Sr2CaZr3O9 (space group P4/mmm, #123); r2SCAN+rVV10; formation energy -3.56 eV atom⁻¹
Ga3Ru(NO2)4(NO3)16 (space group C2, #5); r2SCAN+rVV10 (remark: the magnetic order is undecided); magnetization M 0.01 μ_B/atom